Q: What does r2SCAN+rVV10 give for C$_{12}$H$_{16}$OSi in #4?
A: The H–C nearest-neighbor distance is 1.08 angstrom, the C–O nearest-neighbor distance is 1.21 angstrom, the minimum C–C interatomic distance is 1.34 angstrom and the Si–C nearest-neighbor distance is 1.86 angstrom.

Task: estimate the r2SCAN+U result for TlMn$_2$SnO$_6$ (thallium manganese tin oxide) in #1.
Answer: Tl 6s orbital occupancy per atom 0.8, occupied Tl 6s band center relative to the valence band maximum -6.56 eV, Tl 6p orbital occupancy per atom 0.7, occupied Tl 6p band center relative to the valence band maximum -4.44 eV, Mn 3d orbital occupancy per atom 5.0 and occupied Mn 3d band center relative to the valence band maximum -3.15 eV

Q: What does r²SCAN give for lanthanum pyrosilicate (La$_2$Si$_2$O$_7$) in #1?
A: The La 5d orbital occupancy per atom is 1.1, the occupied La 5d band center relative to the valence band maximum is -2.68 eV, the La 4f orbital occupancy per atom is 0.2, the occupied La 4f band center relative to the valence band maximum is -1.69 eV, the Si 3p orbital occupancy per atom is 0.9 and the occupied Si 3p band center relative to the valence band maximum is -3.84 eV.

Task: estimate the r2SCAN+rVV10 result for KCuPu$_2$Cl$_8$ (potassium copper plutonium chloride) in #2.
Answer: m$_e$* at 10° from [101] 9.7 m_0 and conduction-band effective mass at 20° from the a axis 12 m_0